crystal; case; theory; rise of the TiO (at 10.48 fs) [Å]; rise of the TiO (at 22.87 fs) [Å]; rise of the TiO (at 38.42 fs) [Å]; rise of the TiO (at 58.07 fs) [Å]; rise of the TiO (at 86.14 fs) [Å]; rise of the TiO (at 119.82 fs) [Å]
initially bare TiN(100), then modified (added O: 1.4 per nm²); recoil ejection of TiO from the surface, kick along the outward normal to the group TiO as a whole, which has 5 Ti-N bonds to the surface and whose Ti lies 1.66 Å below the highest atom, 0.71 nm² cell at 0 K, one trajectory after a recoil of 7.891 eV; r2SCAN molecular dynamics; 0.500; 1.02; 1.55; 2.03; 2.54; 3.01